SrCaAgAu (Amm2)
functional: r2SCAN
reflectance (450 nm): 54 %
reflectance (550 nm): 54 %
reflectance (633 nm): 57 %
reflectance (650 nm): 55 %

Co2Ga (I4/mmm)
functional: r2SCAN
reflectance (450 nm): 43 %
reflectance (550 nm): 52 %
reflectance (633 nm): 59 %
reflectance (650 nm): 58 %

Sr2PdGa4Ge3 (P-4m2)
functional: r2SCAN
reflectance (450 nm): 56 %
reflectance (550 nm): 59 %
reflectance (633 nm): 59 %
reflectance (650 nm): 58 %

Mg3ZnIn3 (Cmmm)
functional: r2SCAN
reflectance (450 nm): 76 %
reflectance (550 nm): 76 %
reflectance (633 nm): 80 %
reflectance (650 nm): 82 %

YIrSi (P4/nmm)
functional: r2SCAN
reflectance (450 nm): 46 %
reflectance (550 nm): 44 %
reflectance (633 nm): 48 %
reflectance (650 nm): 47 %

SrCaB12 (Fm-3m)
functional: r2SCAN
reflectance (450 nm): 34 %
reflectance (550 nm): 31 %
reflectance (633 nm): 28 %
reflectance (650 nm): 28 %

YAgGa (P-6m2)
functional: r2SCAN
reflectance (450 nm): 38 %
reflectance (550 nm): 55 %
reflectance (633 nm): 58 %
reflectance (650 nm): 58 %

YGa2 (Imma)
functional: r2SCAN
reflectance (450 nm): 55 %
reflectance (550 nm): 52 %
reflectance (633 nm): 50 %
reflectance (650 nm): 50 %